Formula  Case  Theory  Remark  Result
CH₂CC* on ScSi(010) (Sc/Si termination, cell with c < a < b)  -  rev-vdW-DF2  -  net adsorbate charge (Bader partitioning of the electron density) -2.08 e; ΔWF on adsorption, 1.16 nm² per adsorbate 0.44 eV; ω_max of the adsorbate (harmonic) 3036 cm⁻¹
cubic zinc-blende AlN with 33.3% of the cations substituted by Mg and 16.7% by Ta  stress-free, Al₂₄Mg₁₆Ta₈N₄₈ SQS supercell, one configuration  r2SCAN+rVV10  -  effective coordination number of N 3.7; mean interatomic distance from N to its bonded neighbors 1.948 Å
gaseous RuH⁻  anion of: ruthenium monohydride  ωB97M-V//ωB97X-D3(BJ)  spin-contaminated  2S+1 (ground state) 3
reaction of TiI₄ with N₂H₄ to form Ti(NH₂NH)I₃ and HI in the gas phase  -  r2SCAN-D4//ωB97X-D3(BJ)  the same calculation in ωB97M-V missed its lab check on activation energies  TS enthalpy at 298 K relative to separated reactants (singlet pathway, step 1 of 2) -33.4 kJ mol⁻¹
HCHO adsorbed on Al-terminated γ-TiAl(110)  -  detailed balance with unit sticking on rev-vdW-DF2  this method missed its lab check on binding energies  log10 of the thermal desorption rate constant k_des in s⁻¹ at 200 °C -4.5; log10 of the thermal desorption rate constant k_des in s⁻¹ at 300 °C -0.7; log10 of the thermal desorption rate constant k_des in s⁻¹ at 400 °C 1.9
an isolated pair of neutral Ga and Re atoms  lowest electronic state found, head-on collision, by centre-of-mass energy  scalar-relativistic MP2  not checked against measurements; lacks spin-orbit coupling, which matters here  closest-approach distance at 1 eV 1.996 Å; closest-approach distance at 3 eV 1.842 Å; closest-approach distance at 10 eV 1.625 Å; closest-approach distance at 100 eV 1.121 Å
reaction RuCp2* + O* → Ru(Cp)* + cyclo[CH(O)CHCHCHCH]* on Ru(10-15)  -  optB88-vdW//rev-vdW-DF2  this method puts whole depositions too far uphill  ΔE_rxn (species adsorbed separately) -0.36 eV
bare Ru(0001) versus amorphous SiO2 with 4.1 OH per nm²  initial uptake of tricarbonyl(trimethylenemethane)ruthenium after the inhibitor (dimethylamino)trimethylsilane (100 Pa; a layer with a one-molecule gap in each cell wherever it stays), precursor at 10 Pa  transition-state theory on optB88-vdW//r2SCAN+rVV10 (no better than guessing on published processes)  r2SCAN+rVV10 missed its lab check on sticking probabilities; first steps on ideal surfaces, not a film's selectivity; one patch of a glass that a learned potential made; the limits are for a further step that takes 1 s or no time; the reference surface relaxed to a lower form; the slab has a lower form; this approach missed its lab check on selectivity; uptake on Ru(0001) may be too high; uptake on SiO2 is rough  lower limit of log_10[R_uptake(Ru(0001))/R_uptake(SiO₂)] at 250 °C 13.7; maximum log10 ratio of uptake rates, Ru(0001) over SiO₂, at 250 °C (upper bound) 15.8
F interstitial in amorphous In-Ga-Zn-O (In:Ga:Zn = 3:1:2)  fluoride site at q = -1, F–In bond lengths 2.07 and 2.11 Å, Fermi level at the CBM, referenced to ½F₂  r²SCAN  a learned potential made the glass; not checked against measurements; one site in one model  energy required to form the defect in charge state -1 -3.19 eV
bare Mo(110) slab  C atom (bonded to H, 2 C and Hf; one of 5 alike) of intact adsorbed HfCp(NMe2)3, θ = 0.89 nm⁻²  r2SCAN on r2SCAN+rVV10 geometries  -  ground-state Bader charge of C -0.17 e; spread of the C 1s initial-state shifts across like atoms (highest minus lowest) 0.12 eV
reaction Ir(C2H4)(Cp)* → Ir(C2H4)* + (Cp)* on Ir(211)  -  harmonic transition-state theory on r2SCAN+rVV10//rev-vdW-DF2  the same calculation in rev-vdW-DF2 missed its lab check on barriers; no saddle, as the path falls straight to the products  log10 of the site-normalized backward rate constant in s⁻¹ at unit coverages, 300 °C 2.7
low-density non-crystalline InGaZnO₄ (mass density 4.75 g/cm³)  11 O atoms (those within 4 Å of the defect) at an O vacancy holding one H (charge -1; as H on metal; the missing O was bonded to 2 In and 1 Ga; nearest metals Ga at 1.8 Å, In at 2.2 Å, Zn at 2.7 Å, Ga at 3.0 Å and In at 3.2 Å)  r²SCAN  not checked against measurements; a learned potential made the glass; it may ionize in a larger cell; metals trap two of the electrons, and in HSE06 such forms are almost never as stable as charge +1; without the cell's charged background, about 0.2 eV higher per unit of positive charge  mean initial-state ΔEB(O 1s) relative to the same atoms with no defect -0.02 eV